Compound & Symmetry & Theory & Result \\
\hline
Sc4CuAgGa2 & R-3m & r2SCAN meta-GGA & Sc–Cu nearest-neighbor distance 2.81 Å; Sc–Ga nearest-neighbor distance 2.85 Å; Sc–Ag nearest-neighbor distance 2.92 Å \\
La₃CmO₇ & Cmcm & r2SCAN meta-GGA & fully spin-polarised energy range at the top of the valence band 0.77 eV; opposite-spin conduction band edge above the CBM 1.92 eV \\